Q: What does r2SCAN meta-GGA give for AgMnTiS4 in Imma?
A: The first-shell Mn bond distance (max.) is 2.626 Å.

Q: What does r2SCAN+rVV10 give for Ti3PtS4Te4 in P2/m (constrained to the Hf3PtS4Te4 lattice)?
A: The density of states within about 0.4 eV of the Fermi energy is 0.387 states/eV per atom.